Within DFT-r2SCAN, W2Co3Ag3 (Amm2) (at 7.5 GPa) is found to have an average DOS within approximately ±0.2 eV of the Fermi level of 0.936 states/eV per atom. Zr6RuC (P-1) was studied in DFT-r2SCAN, where its average DOS within approximately ±0.2 eV of the Fermi level equals 0.630 states/eV per atom. Within optB88-vdW, CuIr7 (Fm-3m) (biaxial ε∥ = -3%, (001) plane) (remark: doubtful: the average over energy may be far from the value at the Fermi level itself, and can even change the other way) is found to have an average DOS within approximately ±0.2 eV of the Fermi level of 1.215 states/eV per atom. Within optB88-vdW, Sc2Ir3In2 (R3m) is found to have an average DOS within approximately ±0.2 eV of the Fermi level of 0.628 states/eV per atom.